Compound & Space group & Case & Functional & Remark & Result \\
\hline
Hf3PbO8 & Immm & -3% biaxial strain in the (001) plane & DFT-r2SCAN & - & static dielectric constant ε_0 23 \\
K4CdP2 & No. 166 & - & PBEsol+D3 & - & volume per atom 34 Å³ per atom \\
YNi2Ga4 & No. 139 & - & SevenNet-l3i5 (machine-learned potential) & - & volume per atom 16 Å³ per atom \\
BaAuGa3 & No. 107 & - & DFT-r2SCAN & - & crystal density 7.977 g/cm^3; mean NN distance 2.810 Å; a 4.525 Å; unit-cell edge length c 11.05 Å; avg. 1NN shell distance (Ga site) 2.684 Å \\
Ti3Ir2Si3 & P-62m & - & DFT-r2SCAN & - & electronic density of states near the Fermi level (within about 0.2 eV) 0.663 states/eV per atom \\
MgZnSi2N4 & No. 82 & - & DFT-r2SCAN & - & crystal density 4.035 g/cm^3; mean NN distance 1.826 Å; a 4.503 Å; unit-cell edge length c 8.193 Å; Mg-site bond length averaged over the 4 nearest neighbours 2.067 Å \\
GaAlNAs & P2221 & +1% biaxial strain in the (010) plane & DFT-PBEsol & doubtful: the average over energy may be far from the value at the Fermi level itself, and can even change the other way & electronic density of states near the Fermi level (within about 0.2 eV) 0.181 states/eV per atom \\
NbPd4 & No. 87 & - & DFT (LDA) & - & electronic density of states near the Fermi level (within about 0.2 eV) 0.799 states/eV per atom \\
yttrium monoaluminate (YAlO3) & No. 74 & -2% strain applied along the [100] axis & DFT-PBEsol & - & E(ε) − E(0) 4.425 meV/atom; uniaxial stress σ (positive in tension) -7.120 GPa \\
ZnAl2SnO6 & R3 & - & RPA@r2SCAN & - & ΔH_f -2.6 eV per atom \\
Hg5Se3Te2 & No. 160 & - & DFT-PBEsol & - & calculated bandgap 0.0 eV \\
TiPt2S3Se3 & No. 8 & (001)-plane biaxial strain: -2.25% & GAM & - & calculated bandgap 0.3 eV \\
HgCd3S2Te2 & P3m1 & - & MACE-MPA-0 (machine-learned potential) & - & incompressibility 39 GPa \\
Mg2Zn2S3Te & No. 156 & pressure: 6 GPa & DFT-PBEsol & without LO-TO splitting & highest optical phonon frequency at Γ 434 cm-1 \\
AuAsO2 & No. 11 & (001)-plane biaxial strain: -1.6% & DD-RSH-CAM & - & calculated minimum direct band gap 3.126 eV \\
Co4AlIn2Ge & No. 47 & - & optB88-vdW & - & net magnetic moment μ 0.2 μ_B/atom \\